compound; space group; system; functional; longitudinal speed of sound in a polycrystal [km/s]; transverse speed of sound in a polycrystal [km/s]; elastic Debye temperature [K]; experiment
WMoN2; No. 187; at the lattice parameters of NbMoN2; DFT-r2SCAN; 6.546; 3.447; 524.6; -
LaRuMnSi2; No. 119; -; DFT-r2SCAN; 5.844; 3.447; 436.0; -
NbIrPb; No. 216; -; PET-OMat-S (machine-learned potential); 4.258; 2.083; 251.8; -
Na3CaYSe4; No. 215; -; PET-OMat-S (machine-learned potential); 3.919; 1.773; 188.7; -
Nb6AlPb; Pm-3; -; PET-MAD-S 1.6 (machine-learned potential); 4.944; 2.633; 331.5; -
MgBe3Se4; P-43m; -; PET-OMAD-S (machine-learned potential); 5.323; 2.952; 366.5; -
MnSi; No. 198; at the lattice parameters of WSi; MACE-MPA-0 (machine-learned potential); 4.904; 3.684; 481.0; unstrained MnSi (phase not stated): Debye temperature 660 K (from elastic constants, calculated from measured elastic constants)
AlAs; No. 205; at the lattice parameters of GaAs; PET-OMat-S (machine-learned potential); 5.311; 3.072; 362.7; "unstrained AlAs (F-43m): longitudinal speed of sound 5.7 km/s (approximate, derived from GaAs/AlAs superlattice line frequencies with elastic model, along growth axis, Raman folded acoustic phonons); unstrained AlAs (cubic, F-43m): Debye temperature 417 K (300 K)"
Ta5VRhSb; Pmm2; -; DFT-r2SCAN; 4.723; 2.451; 316.1; -
δ-WN; -; -; DFT-r2SCAN; 6.323; 3.353; 513.6; -
TiGa12; Im-3; -; PET-OMat-S (machine-learned potential); 3.361; 1.326; 170.6; -
NbWMn2; No. 225; -; MACE-MPA-0 (machine-learned potential); 5.749; 2.751; 382.1; -
WMoIr2Co4; No. 38; -; DFT-r2SCAN; 5.681; 3.176; 451.5; -
TiNi2; No. 227; -; MACE-MPA-0 (machine-learned potential); 6.282; 3.333; 475.6; -
Ba2PtCu; Amm2; -; DFT-HSE06; 2.496; 1.417; 148.3; -
HfSTe; No. 216; -; SevenNet-0 (machine-learned potential); 2.636; 1.367; 149.1; -
AgSmS2; No. 166; -; DFT-PBEsol; 3.820; 1.635; 201.0; -
TiMnAu6; No. 12; -; DFT-r2SCAN; 3.585; 1.558; 203.9; -
TiTa2Mo; No. 216; -; DFT-PBEsol; 4.583; 2.027; 267.5; -
Nb15Sn; No. 221; -; MACE-MPA-0 (machine-learned potential); 4.895; 1.701; 218.3; -
Mo12IrPt3; No. 202; -; SevenNet-0 (machine-learned potential); 5.333; 2.220; 298.1; -
zinc-blende SnGe; -; -; DFT (LDA); 4.257; 2.532; 277.4; -
Ti6Ga2O; Fm-3m; -; DFT-r2SCAN; 6.399; 3.305; 449.0; -
Zr3TiN; No. 221; -; MACE-MPA-0 (machine-learned potential); 5.676; 3.009; 380.9; -
TiFeCo4; No. 216; -; PET-OMat-S (machine-learned potential); 5.795; 2.955; 429.5; -
TaB; No. 225; at the lattice parameters of TaC; PET-OMAD-S (machine-learned potential); 6.478; 3.791; 563.7; -
Ti2MoCu; No. 225; -; EAM (force field); 5.346; 2.712; 359.6; -
Co7Cu; No. 225; -; MACE-MPA-0 (machine-learned potential); 6.079; 3.282; 489.7; -
In3GaSb4; No. 24; -; PET-OMat-S (machine-learned potential); 3.449; 1.895; 192.7; -
Ag2HfWO6; No. 225; -; PET-OMat-S+D3(BJ) (machine-learned potential); 5.834; 3.008; 428.5; -
La2Zr2Se7; No. 227; -; SevenNet-l3i5 (machine-learned potential); 4.270; 2.043; 222.7; -
Ti3TaMn4; No. 69; -; DFT-PBEsol; 6.218; 3.237; 458.5; -